Computed values

PBE run on HfTiN₂ (hafnium titanium nitride) [P4/mmm], -1% biaxial strain in the (100) plane finished: density of electronic states g(E) within roughly 0.2 eV on either side of the Fermi level = 0.391 states/eV per atom, ⟨v_F⟩ = 7.655 10⁵ m/s
PET-OMat-S (machine-learned potential) run on Sn₂GeC₇ [Imm2] finished: formation enthalpy = 1.01 eV/atom